## h-BN (space group P63/mmc), B on N's site next to Be on B's site, at the measured lattice, charge 0, spin 1/2, about Cs symmetry, nucleus: N with 3 B at 1.45 Å, 3.3 Å from the atom with the most spin
r2SCAN on HSE06 geometries results
remark: in a test radical the isotropic part was over 25% off the all-electron value
isotropic hyperfine parameter A_iso of ¹⁴N: 2.85 MHz
nitrogen-14 anisotropic hyperfine parameter (A∥ − a)/2: 0.78 MHz